First-principles data

DFT-r2SCAN gives TiN on ZnSe(110) an interface energy of 1.29 J/m².